Computed values

PtSnTe (Pca21)
functional: r²SCAN+rVV10
B0: 112 GPa

Ca2Nb2O7 (Fd-3m)
functional: r2SCAN
electron polaron level depth (E_CBM − ε_pol): 0.71 eV
self-trapping energy of the electron polaron: 0.16 eV
Nb-centered electron polaron level depth: 0.71 eV